DFT results

At the HISS level, the hexagonal AuCuO2 (10-10) surface [P6_3/mmc, hexagonal] (slab thickness = 7.7 Å) shows a calculated band-gap energy of 0.0 eV.
At the MS2 level, monoclinic Br5CeCs2I [Cm, monoclinic] (remark: doubtful: it includes the strain energy of another functional's geometry) shows an alloy formation enthalpy from the P-3m1 parent compounds Cs2CeBr6 and Cs2CeI6 of 3.858 meV per atom.
According to BEEF-vdW, the (100) surface of Cu8In [I4/mmm] (3.9 Å film) has a density of states within about 0.2 eV of the Fermi energy of 0.346 states/eV per atom.
According to r²SCAN, a neutral Ir vacancy in orthorhombic GeHfIr [Pnma, orthorhombic] (24-atom supercell, elemental reference states) has a formation energy of 2.0 eV.
At the r²SCAN level, a Ge-for-Al substitution in titanite-type AlCaFO4Si (1 in every 6 substituted) shows a calculated largest gap near EF of 3.186 eV and a calculated HOMO-LUMO gap of 0.754 eV.
According to LDA, the (010) surface of UAg2Tl2Se4 [C2/m] (4.2 Å film) has a work function Φ of 4.8 eV.
According to r²SCAN, a Zn-for-Mg substitution (next to 2 Ag, 6 Au and 6 Mg) in monoclinic Ag2Au2Mg3 [C2/m, monoclinic] (1 in every 12 substituted) has a density of states within about 0.4 eV of the Fermi energy of 0.256 states/eV per atom.
According to GGA-PBEsol, a H-for-O substitution (site 3 of 3) in orthorhombic magnesium selenate (MgSeO4) [Pnma, orthorhombic] (1 in every 32 substituted) has an energy of substitution of 3.3 eV.